Calculated properties

We ran PBEsol ΔSCF on r2SCAN+rVV10 geometries on a surface O atom (bonded to H and Si; donating an H bond to O; 0.8 Å below the adsorbate-free surface's top heavy atom) beside reacted MeSO3H (split into CH3O3S (on Si) and H (on O)) on dehydrated amorphous SiO2 with strained, exposed Si sites and 1.4 free OH/nm² (coverage 0.69 per nm²) (remark: its lab check passed, but had no case like this; one small patch, and a learned potential made the glass; the surface is metastable, as it has a lower form; other products may be lower) and found that its core-level O 1s binding energy (from the vacuum level of the adsorbate-free surface, calibrated to one measured line) is 538.10 eV and its core-level O 1s binding-energy shift (relative to the substrate's own line) is -0.08 eV.
When a surface O atom (bonded to Al, and to Mo of the adsorbate; 2.1 Å below the adsorbate-free surface's top heavy atom) beside intact adsorbed MoF6 on OH-terminated amorphous Al2O3 (7.2 OH nm⁻²) (coverage 0.90 per nm²) is calculated with r2SCAN ΔSCF on r2SCAN+rVV10 geometries (remark: its lab check passed, but had no case like this; one small patch, and a learned potential made the glass; the surface is metastable, as it has a lower form; includes a rearrangement of the slab; at best metastable, as a reacted form is lower; a bond of the surface opens), the core-level O 1s binding energy (from the vacuum level of the adsorbate-free surface, calibrated to one measured line) is 536.68 eV, the core-level O 1s binding-energy shift (relative to the substrate's own line) is 0.64 eV, the initial-state part of the O 1s shift (relative to the substrate's own line) is 1.48 eV and the final-state (screening) part of the O 1s shift (relative to the substrate's own line) is -0.84 eV.
When a surface O atom (bonded to H and 2 Ti; 1.1 Å below the adsorbate-free surface's top heavy atom) beside reacted MoF6 (split into F5MoO (with O from the slab, on Ti) and F (on Ti)) on hydroxylated anatase TiO2(001), with 4.7 terminal OH per nm² (coverage 0.78 per nm²) is calculated with PBEsol ΔSCF on r2SCAN+rVV10 geometries (remark: its lab check passed, but had no case like this; the real surface's full reconstruction is left out; other products may be lower), the core-level O 1s binding energy (from the vacuum level of the adsorbate-free surface, calibrated to one measured line) is 537.11 eV and the core-level O 1s binding-energy shift (relative to the substrate's own line) is 1.42 eV.
We ran PBEsol ΔSCF on r2SCAN+rVV10 geometries on an O atom (in CHO2; bonded to C, and to Al and Ru of the surface) of reacted HCOOH (split into CHO2 (on Al and Ru) and H (on Ru)) on bare RuAl (110) substrate (coverage 1.00 per nm²) (remark: its lab check passed, but had no case like this; other products may be lower) and found that its core-level O 1s binding energy (from the Fermi level, calibrated to one measured line) is 531.46 eV.
We ran PBEsol ΔSCF on r2SCAN+rVV10 geometries on a surface O atom (bonded to 3 Mo, and to Si of the adsorbate; 0.3 Å above the adsorbate-free surface's top heavy atom) beside reacted SiH3(NiPr2) (split into C6H16NSi (on O) and H (on Mo)) on Mo(110), with half a layer of O in threefold hollows (2×1) (coverage 0.89 per nm²) (remark: its lab check passed, but had no case like this; other products may be lower) and found that its core-level O 1s binding energy (from the Fermi level, calibrated to one measured line) is 531.62 eV.
We ran RPBE ΔSCF on r2SCAN+rVV10 geometries on an O atom (in C4H10AlO; bonded to C and Al, and to Ir of the surface) of reacted AlMe2(OiPr) (split into C4H10AlO (on Ir and O) and CH3 (on O)) on Ir(111), with a quarter layer of O in fcc hollows (2×2) (coverage 0.98 per nm²) (remark: its lab check passed, but had no case like this; other products may be lower) and found that its core-level O 1s binding energy (from the Fermi level, calibrated to one measured line) is 530.87 eV.
We ran HSE06 ΔSCF on r2SCAN+rVV10 geometries on a surface O atom (bonded to 3 Hf, and to Hf of the adsorbate; 1.3 Å below the adsorbate-free surface's top heavy atom) beside the adsorbed product of the step O-H* + Hf(OMe)4 → O-Hf(OMe)3* + MeOH on monoclinic HfO2(-111) hydroxylated to 2.3 bridged and 2.3 terminal OH groups/nm² (coverage 0.76 per nm²) (remark: its lab check passed, but had no case like this; the product may have lower forms) and found that its core-level O 1s binding energy (from the vacuum level of the adsorbate-free surface, calibrated to one measured line) is 535.33 eV and its core-level O 1s binding-energy shift (relative to the substrate's own line) is 0.14 eV.
We ran r2SCAN ΔSCF on r2SCAN+rVV10 geometries on an O atom (in C6H18N3O3Zr; bonded to 2 O) of the adsorbed product of the step O-Zr(NMe2)3* + O3 → O-Zr(NMe2)2(NMeCH2-OOOH)* (earlier: Zr(NMe2)4 binds at O-H and loses NMe2 as HNMe2) on hydroxylated monoclinic ZrO2(-111), with 4.5 bridging OH per nm² (coverage 0.75 per nm²) (remark: its lab check passed, but had no case like this; the product may have lower forms; less sure, as electrons probably drifted into a level that the hole pulls down) and found that its core-level O 1s binding energy (from the vacuum level of the adsorbate-free surface, calibrated to one measured line) is 539.62 eV, its core-level O 1s binding-energy shift (relative to the substrate's own line) is 4.96 eV and its final-state (screening) part of the O 1s shift (relative to the substrate's own line) is 0.52 eV.